Calculated properties

Compound; System; Method; Remark; ⁶⁷Zn quadrupole coupling constant (C_Q) [MHz]
amorphous InGaZnO4; "Zn atom (bonded to 4 O; 3.48 Å from the defect) at an O vacancy holding two H (charge +2; as one H on metal and a hydroxyl; the missing O was bonded to 2 Ga and 1 Zn; nearest metals Ga at 2.0 Å, Zn at 2.1 Å, Ga at 2.5 Å, Ga at 3.1 Å and In at 3.4 Å)"; LAK on r²SCAN geometries; "such values missed their lab check; a learned potential made the glass"; 15.3